Crystal; Case; Method; Interatomic distance d_P–Ga from the defect P, averaged over 3 adjacent Ga atoms [Å]; net integrated spin magnetization [μ_B]
gallium(III) nitride (GaN); Fe_Ga-P_N complex, charge state 0, C_3v symmetry; r²SCAN; 2.211; 5